Computed values

aqueous Ga(OH)2(H2O)-AsH2, before any attack on the bond shown by the dash by ωB97M-V/SMD//B3LYP-D4 => Ga-As WBO (bond to leaving group) 0.95, charge of the central Ga in Knizia's intrinsic atomic orbital scheme 1.08 e, IAO partial charge of the leaving arsenic atom -0.14 e, ε_HOMO -8.891 eV, E(LUMO) (may correspond to a diffuse state) 0.555 eV